HSE06 run on In₂SnMoO₈ (Cmmm), Sn_{In}⁰, supercell of 24 atoms finished: computed widest gap in the density of states around EF = 0.989 eV, computed E_gap (HOMO-LUMO) = 0.711 eV, total magnetic moment per cell = 1 μ_B, largest local spin magnetic moment μ_spin = 0.839 μ_B